First-principles data

ZrZn3Al2 (P4/mmm); LDA; mass density 6.22 g/cm³; decomposition energy ΔEd (compound minus competing phases) 37 meV atom⁻¹; total DOS at the Fermi energy 0.28 per eV per atom
PbPrO (P4/nmm); r2SCAN; bulk elastic modulus 65 GPa
Ta3InB3 (Imma); r2SCAN; E_form -0.65 eV/atom
Li2Mo3Te4 (P-1); r2SCAN; bulk elastic modulus 42 GPa
Lu2MgGeO6 (11-2) (P21/c), against: GaAs; band alignment (HSE06, as a correction to r2SCAN); HSE06 CBO vs. GaAs 2.31 eV; HSE06 hole injection barrier from GaAs 2.89 eV; HSE06 limiting barrier height from GaAs at the most stable surface 2.31 eV
Ca2Zr5N8 (C2/m), helium interstitial defect (He_i); r2SCAN; change in total magnetic moment of the cell on adding one He atom 0.00 Bohr magnetons
ordered CsSbTe0.25S1.75 (P-1); r2SCAN+rVV10; E_form -0.85 eV/atom
CeFeGe2 (P-1); r2SCAN; net spin moment 0.00 μB per atom